DFT results

In8PAs6Sb in Pmm2, neutral In vacancy (next to 2 As, 1 P and 1 Sb), 32-atom cell, from the pure elements
functional: HSE06
remark: doubtful: it includes the strain energy of another functional's geometry
defect formation enthalpy ΔHf: 3.29 eV

K2Mn3S4 in P2/c, No. 13, neutral Mn vacancy (VMn) (site 2 of 2), 36-site supercell, all Δμ = 0 relative to the elemental phases
functional: HSE06
remark: not the ground state; doubtful: it includes the strain energy of another functional's geometry
defect formation enthalpy ΔHf: 3.72 eV

ordered Cd0.75Zn0.25Se0.75Te0.25 in Pm, No. 6, neutral Se vacancy (VSe) (site 1 of 3), 32-site supercell, all Δμ = 0 relative to the elemental phases
functional: r²SCAN+D3(BJ)-ATM
defect formation enthalpy ΔHf: 3.14 eV

LaAgGeTe3 in P21/m, No. 11, neutral antisite Te on the Ge sublattice (TeGe), 24-site supercell, all Δμ = 0 relative to the elemental phases
functional: r²SCAN+SOC
remark: doubtful: it includes the strain energy of another functional's geometry
defect formation enthalpy ΔHf: 1.25 eV

Ag2SnBiTe4 in P2/m, No. 10, neutral Sn vacancy (VSn), 32-site supercell, all Δμ = 0 relative to the elemental phases
functional: r²SCAN
defect formation enthalpy ΔHf: 1.30 eV

Ta2PdSe6 in C2/m, neutral Pd-on-Se antisite (site 3 of 3), 27-atom cell, from the pure elements
functional: TM
remark: doubtful: it includes the strain energy of another functional's geometry
defect formation enthalpy ΔHf: 1.84 eV

RuCo2CuAl4 in P4/mmm, No. 123, neutral Ru vacancy (VRu), 32-site supercell, all Δμ = 0 relative to the elemental phases
functional: optB88-vdW
remark: doubtful: it includes the strain energy of another functional's geometry
defect formation enthalpy ΔHf: 1.42 eV

Fe4CoNi3B4 in Amm2, No. 38, neutral H interstitial (H_i), 36-site supercell, all Δμ = 0 relative to the elemental phases
functional: r²SCAN
defect formation enthalpy ΔHf: 0.48 eV

ordered Ga0.5Al0.5P0.75Sb0.25 in P3m1, No. 156, neutral Sb vacancy (VSb), 32-site supercell, all Δμ = 0 relative to the elemental phases
functional: SevenNet-l3i5 (machine-learned potential)
defect formation enthalpy ΔHf: 1.46 eV

TaNb14Rh in P4/mmm, neutral Nb vacancy (site 4 of 5), 32-atom cell, from the pure elements
functional: vdW-DF2
remark: doubtful: it includes the strain energy of another functional's geometry
defect formation enthalpy ΔHf: 1.30 eV

Sr2IrPt3Ge4 in P-4m2, neutral Sr interstitial, 30-atom cell, from the pure elements
functional: optPBE-vdW
remark: doubtful: it includes the strain energy of another functional's geometry
defect formation enthalpy ΔHf: 5.06 eV

FePtPdNi in I-4m2, No. 119, neutral antisite Ni on the Pd sublattice (NiPd), 32-site supercell, all Δμ = 0 relative to the elemental phases
functional: r²SCAN+rVV10
remark: doubtful: it includes the strain energy of another functional's geometry
defect formation enthalpy ΔHf: 0.11 eV

ordered Ag3Ta0.5Nb0.5S4 in P-4m2, No. 115, neutral Ag vacancy (VAg) (site 2 of 3), 32-site supercell, all Δμ = 0 relative to the elemental phases
functional: HSE06
remark: doubtful: it includes the strain energy of another functional's geometry
defect formation enthalpy ΔHf: 1.59 eV

MgCrP2O7 in C2, No. 5, neutral O vacancy (VO) (site 4 of 4), 33-site supercell, all Δμ = 0 relative to the elemental phases
functional: r²SCAN+rVV10
defect formation enthalpy ΔHf: 4.63 eV

V3AlC2 in P63/mmc, neutral H interstitial, 48-atom cell, from the pure elements
functional: LDA
remark: doubtful: it includes the strain energy of another functional's geometry
defect formation enthalpy ΔHf: 0.09 eV

BaMg4Ge3 in P4/mmm, No. 123, neutral Mg vacancy (VMg), 32-site supercell, all Δμ = 0 relative to the elemental phases
functional: BEEF-vdW
remark: doubtful: it includes the strain energy of another functional's geometry
defect formation enthalpy ΔHf: 1.03 eV

La2Pt4Ga3Al in P-4m2, neutral Pt vacancy (site 2 of 3), 30-atom cell, from the pure elements
functional: r²SCAN+rVV10
defect formation enthalpy ΔHf: 1.77 eV

ordered ZnS0.125Se0.5Te0.375 in Pm, No. 6, neutral Te vacancy (VTe) (site 2 of 3), 32-site supercell, all Δμ = 0 relative to the elemental phases
functional: r²SCAN
defect formation enthalpy ΔHf: 3.15 eV

GaAl5N6 in Amm2, No. 38, neutral Ga vacancy (VGa), 48-site supercell, all Δμ = 0 relative to the elemental phases
functional: PBEsol
defect formation enthalpy ΔHf: 5.78 eV

Ti2RhSi2 in P4/mbm, No. 127, neutral Rh vacancy (VRh), 30-site supercell, all Δμ = 0 relative to the elemental phases
functional: HSE06
remark: doubtful: it includes the strain energy of another functional's geometry
defect formation enthalpy ΔHf: 4.46 eV

Mg2Pb5S7 in C2/m, No. 12, neutral antisite S on the Pb sublattice (SPb) (site 2 of 3), 42-site supercell, all Δμ = 0 relative to the elemental phases
functional: vdW-DF3-opt1
remark: doubtful: it includes the strain energy of another functional's geometry
defect formation enthalpy ΔHf: 2.65 eV

Zr2AuZn in P4/mmm, neutral Au-on-Zn antisite, 32-atom cell, from the pure elements
functional: PBEsol
defect formation enthalpy ΔHf: -0.42 eV

La5Rh2Ge in Fmmm, neutral Ge-on-Rh antisite, 32-atom cell, from the pure elements
functional: PET-OMat-S (machine-learned potential)
defect formation enthalpy ΔHf: -0.16 eV

ordered Sr0.5Ca0.5Ni2Sn in P-6m2, No. 187, neutral Sr vacancy (VSr), 32-site supercell, all Δμ = 0 relative to the elemental phases
functional: rev-vdW-DF2
remark: doubtful: it includes the strain energy of another functional's geometry
defect formation enthalpy ΔHf: 3.18 eV

SrMg11Ni in C2/m, No. 12, neutral antisite Mg on the Ni sublattice (MgNi), 52-site supercell, all Δμ = 0 relative to the elemental phases
functional: MS0
remark: doubtful: it includes the strain energy of another functional's geometry
defect formation enthalpy ΔHf: 0.04 eV

Hf3NbC4 in Cmmm, No. 65, neutral C interstitial (C_i), 32-site supercell, all Δμ = 0 relative to the elemental phases
functional: PBEsol
defect formation enthalpy ΔHf: 4.13 eV

Co3Cu2 in Cm, No. 8, neutral N interstitial (N_i), Cu-rich limit, 30-atom supercell
functional: PBEsol
defect formation enthalpy ΔHf: -0.04 eV

ordered Cd0.5Zn0.5O in P3m1, No. 156, neutral Cd vacancy (VCd) (site 1 of 3), 36-site supercell, all Δμ = 0 relative to the elemental phases
functional: PBEsol
defect formation enthalpy ΔHf: 4.56 eV

In5Ga3As8 in Pm, neutral Ga vacancy (site 1 of 3), 32-atom cell, from the pure elements
functional: LDA
remark: doubtful: it includes the strain energy of another functional's geometry
defect formation enthalpy ΔHf: 3.29 eV

michenerite (PdBiTe), neutral Te vacancy (VTe), 24-site supercell, all Δμ = 0 relative to the elemental phases
functional: r²SCAN
defect formation enthalpy ΔHf: 1.92 eV

Y3TaPt12 in P4/mmm, No. 123, neutral Y vacancy (VY) (site 1 of 2), 32-site supercell, all Δμ = 0 relative to the elemental phases
functional: r²SCAN
defect formation enthalpy ΔHf: 5.90 eV

Ca2AgO6I in R3, No. 146, neutral I interstitial (I_i), 30-site supercell, all Δμ = 0 relative to the elemental phases
functional: HSE06
remark: doubtful: it includes the strain energy of another functional's geometry
defect formation enthalpy ΔHf: 3.89 eV